Computed values

| compound | symmetry | system | functional | remark | theoretical band-gap energy [eV] | observed |
|---|---|---|---|---|---|---|
| AlScGa | P63/mmc | on the lattice of MgScGa | hybrid DFT (HSE06) | - | 0.0 | - |
| TiMoZn4 | P4/mmm | - | hybrid DFT (HSE06) | - | 0.0 | - |
| Sc2O2S | P-3m1 | -4.5% uniaxial strain along [0001], other dimensions held | GW (G0W0@PBEsol) | - | 4.2 | - |
| Cd3HgSb4As3P | R3m | - | DFT-PBEsol | - | 0.0 | - |
| Hf2MoIn | P4/mmm | at 2 GPa | SCAN | - | 0.0 | - |
| SrRuNi | Imma | - | HISS | - | 0.0 | - |
| MgAl2O4 | Cmcm | +1% uniaxial strain along [001] | r2SCANh | - | 7.0 | - |
| La4Pt | P2/m | - | hybrid DFT (HSE06) | - | 0.0 | - |
| RbLiZrF6 | P312 | - | hybrid DFT (HSE06) | - | 9.4 | - |
| Cs2PdSe2 | Immm | on the lattice of Cs2PdS2 | hybrid DFT (HSE06) | - | 1.9 | - |
| P2Te5 | C2/m | on the lattice of As2Te5 | HSE06+D3(BJ) | - | 0.0 | - |
| In4Ga3Sb2As5 | R3m | - | hybrid DFT (HSE06) | - | 0.2 | - |
| 1T-PtSe2 | P-3m1 | on the lattice of CrSe2 | AM05+SOC | doubtful: the gap is so narrow that the bands may be crossed or inverted | 0.1 | PtSe2 (1T, P-3m1): band gap = 0.62 eV (film, bilayer, scanning tunneling spectroscopy) |
| Ti2CuPdAl2 | C2/m | - | HISS | - | 0.0 | - |
| Li2TeI6 | R-3 | - | optB88-vdW | - | 1.7 | - |
| InAl3AsP3 | R3m | - | hybrid DFT (HSE06) | - | 1.9 | - |